Simulation summary

We ran r2SCAN meta-GGA on LiZr2N3 in P-3m1 (remark: doubtful) and found that its directional harmonic mean hole mass ⟨1/mh*⟩⁻¹ is 0.807 m_0.